[DFT (r2SCAN)] amorphous indium zinc oxide with an atomic In:Zn ratio of 1:2, Zn atom (bonded to 4 O; 2.27 Å from the defect) at interstitial H (charge -1; as a hydroxyl; nearest metals Zn at 2.3 Å, Zn at 2.4 Å, In at 2.8 Å, Zn at 3.0 Å and In at 3.0 Å) (remark: such values missed their lab check; a learned potential made the glass; it may ionize in a larger cell; metals trap two of the electrons, and in HSE06 such forms are almost never as stable as charge +1): quadrupole coupling C_Q of ⁶⁷Zn = 12.5 MHz, field-gradient asymmetry η = 0.02
[LAK on r²SCAN geometries] amorphous In-Ga-Zn oxide (In:Ga:Zn = 3:2:1), Zn atom (bonded to 4 O; 3.71 Å from the defect) at an O vacancy with one H 2.8 Å away (charge -1; as H on metal; the missing O was bonded to 4 In; the metals nearest to the vacant site are In at 1.7 Å, In at 2.0 Å, In at 2.2 Å, In at 2.4 Å and Ga at 3.4 Å) (remark: such values missed their lab check; a learned potential made the glass; it may ionize in a larger cell; metals trap two of the electrons, and in HSE06 such forms are almost never as stable as charge +1; the sign means little, as η is near 1): quadrupole coupling C_Q of ⁶⁷Zn = -21.8 MHz
[HSE06 on r²SCAN geometries] amorphous In-Ga-Zn oxide (In:Ga:Zn = 1:1:2), Zn atom (neighbours O at 1.84, 1.85 and 1.99 Å; nearest metal Ga at 2.96 Å; 2.58 Å from the defect) at an O vacancy (charge +2; the missing O was bonded to 2 Ga and 1 Zn; nearest metals Zn at 2.6 Å, Ga at 2.9 Å, Ga at 3.0 Å, Zn at 3.1 Å and Zn at 3.2 Å) (remark: such values missed their lab check; a learned potential made the glass; includes a lasting rearrangement of the glass): quadrupole coupling C_Q of ⁶⁷Zn = 51.5 MHz, field-gradient asymmetry η = 0.70
[LAK on r²SCAN geometries] amorphous indium gallium zinc oxide with an atomic ratio of In:Ga:Zn = 1:2:1, Zn atom (bonded to 4 O at 1.87 to 2.02 Å), defect-free, quenched sample 8 (remark: such values missed their lab check; a learned potential made the glass): quadrupole coupling C_Q of ⁶⁷Zn = -22.6 MHz
[LAK on r²SCAN geometries] amorphous gallium zinc oxide with an atomic Ga:Zn ratio of 1:5, Zn atom (bonded to 3 O; to 4 O without the defect; 1.94 Å from the defect) at an O vacancy (charge 0; the missing O was bonded to 5 Zn; nearest metals Zn at 1.9 Å, Zn at 2.0 Å, Zn at 2.1 Å, Zn at 2.4 Å and Zn at 2.6 Å) (remark: such values missed their lab check; a learned potential made the glass; the sign means little, as η is near 1): quadrupole coupling C_Q of ⁶⁷Zn = 20.4 MHz
[LAK on r²SCAN geometries] amorphous indium gallium zinc oxide with an atomic ratio of In:Ga:Zn = 2:1:3, Zn atom (bonded to 4 O; 3.87 Å from the defect) at an O vacancy (charge 0; the missing O was bonded to 2 In and 2 Zn; nearest metals Zn at 1.4 Å, In at 1.8 Å, Zn at 1.9 Å, In at 2.5 Å and In at 3.5 Å) (remark: such values missed their lab check; a learned potential made the glass): quadrupole coupling C_Q of ⁶⁷Zn = 25.0 MHz
[HSE06 on r²SCAN geometries] amorphous gallium zinc oxide with an atomic Ga:Zn ratio of 1:2, Zn atom (bonded to 4 O; 2.57 Å from the defect) at interstitial H (charge -1; as a hydroxyl; nearest metals Zn at 2.5 Å, Zn at 2.6 Å, Ga at 2.7 Å, Zn at 2.7 Å and Ga at 2.7 Å) (remark: such values missed their lab check; a learned potential made the glass; metals trap two of the electrons, and in HSE06 such forms are almost never as stable as charge +1; includes a lasting rearrangement of the glass): quadrupole coupling C_Q of ⁶⁷Zn = -10.5 MHz
[r²SCAN with semicore states] amorphous indium zinc oxide with an atomic In:Zn ratio of 1:1, Zn atom (bonded to 4 O at 1.90 to 2.06 Å) (the highest in coupling of 3 such), defect-free, quenched sample 6 (remark: such values missed their lab check; a learned potential made the glass): quadrupole coupling C_Q of ⁶⁷Zn = 31.2 MHz